Computed values

- orthorhombic CaTiO3(100) on a tetragonal MgF2(100) substrate, coincidence cell 2: r²SCAN+rVV10 with HSE06 band edges valence offset (film less substrate) 2.20 eV, conduction offset (film less substrate) -3.51 eV
- trigonal CaMg2N2(10-11) on a rhombohedral Al2O3(01-12) substrate, coincidence cell 2: r²SCAN+rVV10 with HSE06 band edges valence offset (film less substrate) 2.82 eV, conduction offset (film less substrate) -2.07 eV